PO(OMe)3 adsorbed on bare Cu(111), intact molecule, surface coverage 1.14 nm^-2 | rev-vdW-DF2 | min. d(O–Cu), adsorbate O to surface Cu 2.13 Å
tBuCOOH adsorbed on bare Cu2O(111), intact molecule, surface coverage 0.81 nm^-2 | r2SCAN+rVV10 | min. d(O–Cu), adsorbate O to surface Cu 1.84 Å | shortest H-bond length, O-H···O, measured from the adsorbate's H to the acceptor O 1.48 Å | largest change in O–H bond distance upon adsorption 0.073 Å | largest change in C–O bond distance upon adsorption -0.062 Å